First-principles data

Within hybrid DFT (HSE06), tungsten substituting for hafnium near the interface of amorphous HfO2 on amorphous SiO2 (layer: amorphous HfO2, distance from interface 2: 0.3 Å, bonded atoms: 7 O) (remark: one site in one model; this method missed its lab check) is found to have an isotropic W-183 hyperfine coupling constant of the atom with the largest spin density, charge state 0 of -107.9 MHz.
Within hybrid DFT (HSE06), tungsten substituting for gallium near the interface of amorphous HfO2 on amorphous InGa3Zn2O8 (layer: amorphous InGa3Zn2O8, distance from interface 2: 0.9 Å, bonded atoms: 4 O) (remark: one site in one model; this method missed its lab check) is found to have an isotropic W-183 hyperfine coupling constant of the atom with the largest spin density, charge state 0 of -56.9 MHz.